We ran scalar-relativistic r²SCAN on a neutral Fe atom interacting with a neutral Hg atom in vacuum (lowest of the calculated electronic states) and found that its highest occupied one-electron energy level at an internuclear separation of 0.8 Å is -4.81 eV, its highest occupied one-electron energy level at an internuclear separation of 0.9 Å is -4.73 eV, its highest occupied one-electron energy level at an internuclear separation of 1 Å is -4.60 eV, its highest occupied one-electron energy level at an internuclear separation of 1.1 Å is -4.84 eV, its highest occupied one-electron energy level at an internuclear separation of 1.2 Å is -4.49 eV and its highest occupied one-electron energy level at an internuclear separation of 1.3 Å is -3.95 eV.
When an O atom (neighbours In at 2.16 Å (which has 4 O), Zn at 2.16 Å (5 O), In at 2.17 Å (5 O), In at 2.37 Å (6 O); 2.69 Å from the defect) at an O vacancy holding one H (charge +1; as H on metal; the missing O was bonded to 3 In and 1 Zn; nearest metals Zn at 1.9 Å, In at 2.0 Å, In at 2.4 Å, In at 2.4 Å and Ga at 3.5 Å) in non-crystalline InGaZnO4 is calculated with LAK ΔSCF on r²SCAN geometries (remark: not checked against measurements; a learned potential made the glass; without the cell's charged background, about 0.2 eV higher per unit of positive charge), the oxygen 1s core-level binding energy minus its mean value in the film without defects is 0.18 eV.
We ran r²SCAN with HSE06 band edges + a hydrogenic model with r²SCAN's band mass on the point defect Au_{i} in bixbyite In2O3 (Ia-3) (under the most favourable growth conditions for the dopant, Δμ_Au = 0 eV relative to the elemental phase) (remark: a lower state may be missing; not checked against measurements) and found that its E_f(q = 0, E_F = E_VBM) is 4.49 eV.
When the second transition state in the aqueous cleavage of the Si-O bond of Si(OSiH3)(OH)2-OH (a cluster model of SiO2) by HF with H3O⁺ (3 further explicit waters, etchant at 1 mol/L, its parts already together, associative path; at this point: Si-O breaks) is calculated with B3LYP-D4/C-PCM, the interatomic distance r(Si-O) for the bond to the departing group is 2.309 Å and the absolute value of the imaginary frequency is 154 cm⁻¹.
When Au on W's site in amorphous WN (mean over sites) is calculated with PBEsol on r²SCAN geometries (remark: not checked against measurements; a learned potential made the glass; some hops differ from the host atom's; only 1 site gave a value; sites were chosen for an easy hop of the host's atom), the E_a(vacancy hop) − E_a(W self-hop), from barrier difference minus vacancy binding is -0.81 eV.
When the point defect Ru_{i} in hexagonal CdSe is calculated with DD-RSH-CAM (remark: a lower state may be missing; spin-orbit coupling matters here, and is left out; less sure for a partly filled d or f shell; a charge may not be stable; this method missed its lab check), the (3+/2+) thermodynamic transition level above the valence band edge is 0.01 eV and the (3+/2+) thermodynamic transition level below the conduction band edge is 2.10 eV.
We ran optB88-vdW//rev-vdW-DF2 on HCOOH(ad) → HCOO(ad) + H(ad) on Cp/Mo(110) (Cp precoverage 2.3 × 10¹⁴ cm⁻²) (slab cell with a surface area of 1.75 nm²) (remark: the same calculation in rev-vdW-DF2 missed its lab check on clean surfaces' barriers; any barrier to entering the layer is left out) and found that its transition-state energy relative to the gas-phase reactant is -1.12 eV.
We ran ωB97M-V//ωB97X-D3(BJ) on gaseous SbMe2(NCO) (name: (isocyanato)dimethylantimony) and found that its energy of the optimised cation relative to the vertically ionised molecule is -0.44 eV.
We ran r²SCAN+rVV10 with HSE06 band edges on the point defect Sb_{Al} in ordered In0.75Al0.25As (P-43m) (atomically ordered alloy, each species in equilibrium with its pure elemental phase) (remark: not checked against measurements) and found that its formation energy with the Fermi level at midgap is 2.17 eV and its defect charge state q (E_F at midgap) is 2 e.
When gaseous Zn(CF3)2 (name: bis(trifluoromethyl)zinc) is calculated with ωB97M-V//ωB97X-D3(BJ), the energy of the optimised cation relative to the vertically ionised molecule is -0.89 eV.
We ran PBEsol on HSE06 geometries on an O vacancy (charge 0; 5.9 Å into the amorphous SiO2 from the interface; nearest its centre are Si at 1.4 Å, Si at 1.5 Å and O at 2.4 Å) in a stack of amorphous Al2O3 on amorphous SiO2 (remark: atoms' shifts narrowly missed their lab check; one small model of the interface) and found that its defect-induced O 1s core-level binding-energy shift without final-state effects, for an individual atom 3.2 Å from the defect centre is 0.04 eV, its defect-induced ΔE_B(Si 2p) (initial state, one atom 3.6 Å from the defect center, lower of 2 distinct values there) is 0.00 eV, its initial-state Si 2p core-level shift (CLS) in binding energy due to the defect for a single atom at 3.6 Å from its centre (higher in value of 2 inequivalent sites there) is 0.06 eV, its defect-induced O 1s core-level binding-energy shift without final-state effects, for an individual atom 3.7 Å from the defect centre is -0.02 eV, its defect-induced Si 2p XPS binding energy shift in the initial-state approximation, averaged over 2 atoms located 3.7 Å from the center of the defect is 0.03 eV and its defect-induced O 1s XPS binding energy shift in the initial-state approximation, averaged over 2 atoms located 4.1 Å from the center of the defect is -0.01 eV.
We ran HSE06 on r²SCAN+rVV10 geometries on layered hexagonal GaN doped with 33.3 cat% Gd, held flat (stress-free, Ga32Gd16N48 SQS supercell, one configuration) (remark: not checked against measurements) and found that its relative energy (wurtzite phase = 0) is 278.1 meV per formula unit.
When interstitial H in C (Fd-3m) (net spin 0 μB at charge +1 and 1 μB at charge 0) is calculated with HISS (remark: this method missed its lab check), the (+/0) thermodynamic transition level above the valence band edge is 1.81 eV and the (+/0) thermodynamic transition level below the conduction band edge is 4.21 eV.
We ran r²SCAN+rVV10 on a Si atom (in Cl3Si2; bonded to 3 Cl and Si) of the adsorbed product of the step O-H* + (O)2Si(SiCl3)Cl* → (O)3Si(SiCl3)* + HCl (earlier: Si2Cl6 binds at O-H and loses Cl as HCl, then the grafted group loses Cl as HCl to another O-H; SiCl3 = trichlorosilyl) on amorphous SiO2 with 4.1 OH groups/nm² (coverage = 0.69/nm2) (remark: one small patch, and a learned potential made the glass; the surface is metastable, as it has a lower form; the product may have lower forms) and found that its minimum Si–Cl bond length is 2.03 Å, its longest Si–Cl bond length is 2.04 Å, its bond distance R(Si–Si) is 2.32 Å and its height along the surface normal, measured from the adsorbate-free slab's topmost heavy atom is 2.2 Å.
When the reaction Rh(C2H4)2Cp(g) + 18 H2O(g) → Rh(s) + 9 CO2(g) + 49/2 H2(g) is calculated with rev-vdW-DF2 (remark: this method missed its lab check, putting depositions too far uphill), the reaction energy (electronic) is 7.45 eV, the reaction free energy ΔG(T = 200 °C, p_i = 1 bar for each gas) is -4.06 eV, the reaction free energy ΔG(T = 300 °C, p_i = 1 bar for each gas) is -5.58 eV and the reaction free energy ΔG(T = 400 °C, p_i = 1 bar for each gas) is -7.15 eV.
When the reaction Si-O + NH3 → Si-NH2 + H-O of one molecule with one Si-O bond in FSG (SiOF) with 7 at.% F (modeled as Si36F8O68) (for a single 1.61 Å bond selected for its low transition-state energy, attacked Si coordinated by 1 F and 3 O, leaving O by 2 Si, Si–O–Si angle 135°) is calculated with transition-state theory on r²SCAN+rVV10 (remark: not checked against measurements; the glass is a bond-switching model; other bonds change too; may be several orders of magnitude too high; no tunnelling or back reaction), the base-10 logarithm of the per-bond reaction rate in s⁻¹ under equilibrium with the gas phase (p = 1 bar, T = 25 °C) is -6.7.
We ran optB88-vdW//r²SCAN+rVV10 on the reaction Ru(tmm)(CO)3 → Ru(CO)3* + tmm* (Ru(tmm)(CO)3 = tricarbonyl(trimethylenemethane)ruthenium) at a full inhibitor layer of benzotriazole (bound by benzotriazole → C6H4N3* + ½ H2; 4.7 per nm²) on bare Cu(111) (1.48 nm² cell) (remark: not checked against measurements; a surface atom is drawn up, over an unknown barrier; from a constrained structure, not a true saddle; its electronic state is in doubt) and found that its transition-state energy referenced to the reactants at infinite separation is 3.01 eV, its surface reaction barrier starting from the adsorbed state is 3.57 eV and its E_TS(inhibited) − E_TS(uninhibited), each at its best site is 3.12 eV.
We ran HSE06 on the point defect Ni_{i} in 4H-SiC (4H polytype, charge +1, spin 1/2, about Cs symmetry, nucleus: C with 4 Si at 1.88 to 1.89 Å, 4.74 Å from the atom with the most spin, mean of 2 alike) and found that its smallest-magnitude principal component of the carbon-13 HFC tensor is 0.98 MHz, its middle principal component of the carbon-13 HFC tensor (ordered by magnitude) is 1.02 MHz, its largest-magnitude principal component of the carbon-13 HFC tensor is 6.63 MHz and its core contribution to A_iso(¹³C) is -1.99 MHz.
We ran r²SCAN+rVV10 on a free-standing (101) slab of polar orthorhombic (Pca21) HfO2 with 8 cation layers (unpassivated film, in-plane lattice biaxially strained by +1.5%, c is the polar axis) (remark: not checked against measurements; it may have no barrier to the lower form; only metastable) and found that its ⟨d_M–O⟩ for μ_2-O at the positive polar surface is 2.00 Å, its average Bader charge of 2-fold coordinated O on the positive polar surface is -1.26 e, its ⟨d_M–O⟩ for μ_3-O at the positive polar surface is 2.14 Å and its average Bader charge of 3-fold coordinated O on the positive polar surface is -1.32 e.
When the gas-phase ion-pair formation e⁻ + SnCl2(OtBu) → SnCl2⁻ + OtBu⁺ (rearranged) + e⁻ is calculated with r²SCAN-D4//ωB97X-D3(BJ) (remark: not checked against measurements), the thermodynamic threshold (T = 0 K) is 5.73 eV.
When the gas-phase reaction PdBr2 → PdBr + Br is calculated with a collision-limit estimate on CCSD(T)//PBE0-D3(BJ) (remark: not checked against measurements; a ground state's spin is unsure), the upper-bound log10 k(p→∞) at 200 °C, with k in s⁻¹ is -5.2, the upper-bound log10 k(p→∞) at 300 °C, with k in s⁻¹ is -1.5 and the upper-bound log10 k(p→∞) at 400 °C, with k in s⁻¹ is 1.0.
We ran r2SCAN on interstitial Mo in amorphous SiOCN containing 11% H (q = 0, ensemble mean over amorphous models, lowest-energy site in each) (remark: the glass is a bond-switching model) and found that its Bader charge of Mo is 1.01 e and its total spin magnetic moment is 4 μB.
We ran ωB97M-V//ωB97X-D3(BJ) on the gas-phase dissociation Sb(OH)3⁺ → Sb(OH)2 + OH⁺ (remark: not checked against measurements) and found that its dissociation energy D_0 is 7.00 eV.
We ran RPBE//rev-vdW-DF2 on the surface reaction Al(C2H5)3(ads) + RuCl4(ads) → Al(C2H5)3Cl(ads) + RuCl3(ads) on Al-terminated RuAl(100) (remark: this method puts whole depositions too far uphill; a pose with a barely broken bond is lower; a bond is so stretched that an adsorbate may be little more than its pieces) and found that its energy of reaction with all species adsorbed separately is -0.41 eV.